## wurtzite AlN [#186], Mn_Al, charge -1, spin 5/2, about C3v symmetry, nucleus: N with 3 Al at 1.84 to 1.85 Å and 1 Mn at 2.08 Å, 2.08 Å from the atom with the most spin
r²SCAN on HSE06 geometries results
remark: in a test radical the isotropic part was over 25% off the all-electron value
¹⁴N isotropic hyperfine coupling constant: 1.95 MHz
nitrogen-14 anisotropic hyperfine parameter (A∥ − a)/2: 0.27 MHz

## hexagonal GaN, In_Ga-Ca_Ga pair, charge 0, spin 1/2, about C1 symmetry, nucleus: N with 3 Ga at 1.95 to 1.98 Å and 1 Ca at 2.26 Å, with the most spin
HSE06 hybrid DFT results
¹⁴N isotropic hyperfine coupling constant: 28.5 MHz
nitrogen-14 anisotropic hyperfine parameter (A∥ − a)/2: 36.1 MHz
C_Q(¹⁴N): 3.95 MHz
asymmetry parameter of the electric-field-gradient (EFG) tensor: 0.02
site spin magnetisation (Voronoi-cell integration): 0.766 electrons
s contribution to the site's PAW-sphere spin magnetisation: 0.020 electrons